We ran r²SCAN on TcOsGa2AlGe [C2] and found that its computed Eg^dir is 1.08 eV and its computed band gap with SOC is 0.78 eV. We ran HSE06 on Bi3SbSe3 [P21/m] and found that its computed Eg^dir is 0.76 eV.